First-principles data

Crystal & Space group & Method & κ_L along the highest-κ direction at 300 K (r2SCAN, BTE) [W/mK] \\
\hline
NaPt2Se3 & P63mc, hexagonal & r²SCAN & 3.80 \\
HgBeTe2 & I-42d, tetragonal & r²SCAN & 1.70 \\
MgZrO3 & R3c & r²SCAN & 11.26 \\
Li2Mg3Si2 & R3m & r²SCAN & 3.58 \\
FeSi2 & Cmce & r²SCAN & 27.23 \\
trirutile zinc tantalate & - & r²SCAN & 4.67 \\
BaSn3S4 & Pm, monoclinic & r²SCAN+rVV10 & 1.53 \\
α-PbO2-type tin dioxide & - & r²SCAN & 31.05 \\